Calculated properties

crystal & space group & case & measured & theory & remark & result \\
\hline
Mn2AuZn & P4/mmm & +3.38% shear strain between [001] and [110] & - & PBEsol & - & density of states N(E) averaged over approximately EF ± 0.4 eV 0.612 states/eV per atom; maximum site-projected spin moment 3.487 μ_B; E_strain 4.453 meV atom⁻¹; shear stress component 2.937 GPa \\
RbYAl8 & C2/m & on the lattice of KYAl8 & - & LDA & - & mean nearest-neighbor separation 2.696 Å; mean Rb-site bond distance (CN = 22) 3.653 Å \\
FeRu & Pm-3m & - & - & PET-OMat-S (machine-learned potential) & without LO-TO splitting & ω_max(Γ) 201 cm-1 \\
Sn2Ge3Si3 & No. 8 & uniaxial strain ∥ [100]: +0.5% & - & PBE & - & density of states N(E) averaged over approximately EF ± 0.2 eV 0.039 states/eV per atom; E_strain 0.204 meV atom⁻¹; applied uniaxial stress (σ > 0 for tension) 0.584 GPa \\
cubic double perovskite Sr2MnMoO6 & Fm-3m & - & - & PBEsol & doubtful & heat of formation -2.48 eV/atom \\
rutile-type ZrO2 & P42/mnm & - & - & PBEsol & - & energy per atom referenced to the Pca21 structure 58.63 meV atom⁻¹ \\
Au10SrBa & No. 191 & uniaxial strain ∥ [0001]: +1.6% & - & r2SCAN & doubtful: it includes the strain energy of another functional's geometry & E_strain -2.717 meV atom⁻¹ \\
HgZnS2 & P-3m1 & - & - & HSE06 & - & theoretical electronic band gap 1.50 eV \\
wurtzite ZnO & P63mc & +2.4% uniaxial strain along [0001], other dimensions held & unstrained ZnO (adamantine, P63mc): band gap = 3.3 eV (300 K) & HSEsol & - & theoretical lowest direct band-gap energy E_dir 2.214 eV \\
Zn3Hg3S5Se & No. 156 & - & - & MACE-MPA-0 (machine-learned potential) & - & heat of formation -0.43 eV/atom \\
Hf3ZrSi2Ge2 & No. 25 & under 12 GPa pressure & - & PBE & - & mass density 10.22 g/cm³; mean nearest-neighbor separation 2.694 Å; mean Hf-site bond distance (CN = 12) 2.896 Å \\
defect chalcopyrite zinc selenogallate & - & +3% isotropic strain within the (001) plane & - & GLLB-SC & - & hole eff. mass (directional harmonic avg.) 0.465 m0 \\
copper aluminum dioxide & No. 166 & - & - & r2SCAN+D4 & - & theoretical electronic band gap 0.94 eV \\
strontium magnesium niobate & No. 164 & uniaxial strain ∥ [11-20]: -0.5% & - & PBE & - & theoretical electronic band gap 2.81 eV \\
Cr3VB3C & No. 38 & biaxially strained by +1.6% in the (001) plane, cell otherwise fixed & - & MACE-MPA-0 (machine-learned potential) & - & E_strain 9.977 meV atom⁻¹; average in-plane stress (σxx + σyy)/2 (tensile > 0) 11.77 GPa \\
Bi3Ni2Sb & No. 4 & - & - & PBE & - & total magnetic moment per atom 0.00 μB per atom \\
In6PNAs4 & No. 25 & -2.4% isotropic strain within the (001) plane & - & PBEsol & - & E_strain 7.807 meV atom⁻¹; average in-plane stress (σxx + σyy)/2 (tensile > 0) -2.071 GPa \\
potassium bromide & No. 221 & - & KBr (Fm-3m): static permittivity = 4.78 (298 K, at 2 MHz) & PBEsol & - & ε(0) 8.3 \\
In2PAs & No. 115 & applied [001]–[100] shear of +4.5% & - & PBE & - & lowest Γ-point phonon frequency excluding acoustic modes (imaginary reported as negative) 56.34 cm-1 \\
Zn3CdS2Se2 & No. 160 & +1.2% isotropic strain within the (11-20) plane & - & r2SCAN+D3(BJ) & - & E_strain 2.442 meV atom⁻¹; average in-plane stress (σxx + σyy)/2 (tensile > 0) 1.463 GPa \\
YSc2In2N5 & Immm & -2% biaxial strain in the (100) plane & - & PBEsol & - & hole eff. mass (directional harmonic avg.) 0.594 m0; E_strain 13.24 meV atom⁻¹; average in-plane stress (σxx + σyy)/2 (tensile > 0) -8.544 GPa \\
Ca3BaO4 & No. 12 & - & - & PBE+D3(BJ) & doubtful & electron effective mass 0.55 m0 \\
Ti3PtGeSi3 & No. 6 & - & - & r2SCAN & doubtful: it includes the strain energy of another functional's geometry & heat of formation -0.45 eV/atom \\
nevskite (bismuth monoselenide) & - & - & - & PBE0 & - & theoretical electronic band gap 0.75 eV \\
Be4CdS4Te & No. 160 & - & - & PBE & - & average volume per atom 18.5 A^3/atom \\
HfSSe & P3m1 & P3m1 order with 38% unlike pairs & - & PBE+D3(BJ) & - & average volume per atom 22.9 A^3/atom \\
In2Cd3SnO8 & Cm & - & - & r2SCAN & - & average volume per atom 14.4 A^3/atom \\
copper aluminium ditelluride & - & 2D sheet & - & GLLB-SC & - & theoretical lowest direct band-gap energy E_dir 2.283 eV \\
CdCO3 & R-3c & on the lattice of MgCO3 & - & GLLB-SC & - & theoretical lowest direct band-gap energy E_dir 6.803 eV \\
Al6PAs5 & Pm & -4.5% biaxial strain in the (001) plane, other dimensions held & - & LDA & - & hole eff. mass (directional harmonic avg.) 0.273 m0 \\
1T-HfSe2 & P-3m1 & -1.5% biaxial strain in the (0001) plane & - & SevenNet-0+D3(BJ) (machine-learned potential) & - & average volume per atom 23.6 A^3/atom \\
Al5MoTi2 & No. 25 & - & - & PET-OMAD-S (machine-learned potential) & - & heat of formation -0.33 eV/atom \\